DFT results

1. gas-phase dissociation Mo(C2Me2)(CO)5⁻ (in loosely held pieces) → Mo(C2Me2)(CO)4⁻ + CO, C2Me2: 2-butyne: ωB97M-V//ωB97X-D3(BJ) (remark: not checked against measurements) dissociation energy D_0 0.89 eV
2. the gas-phase dissociation HfCl(NMe2)3⁺ → HfCl(NMe2)2 + NMe2⁺ (rearranged): ωB97M-V//ωB97X-D3(BJ) (remark: not checked against measurements) dissociation energy D_0 2.51 eV
3. gas-phase dissociation Y(OH)(OEt)2⁻ → Y(OEt)2⁻ + OH: ωB97M-V//ωB97X-D3(BJ) (remark: not checked against measurements) dissociation energy D_0 4.83 eV
4. the gas-phase dissociation CuF(hfac)⁺ → Cu(hfac)⁺ + F, hfac: hexafluoroacetylacetonato: ωB97M-V//ωB97X-D3(BJ) (remark: not checked against measurements; a ground state's spin is unsure) dissociation energy D_0 2.44 eV
5. gas-phase dissociation Ga(NMe2)3⁺ → Ga(NMe2)2 + NMe2⁺ (rearranged): ωB97M-V//ωB97X-D3(BJ) (remark: not checked against measurements) dissociation energy D_0 1.60 eV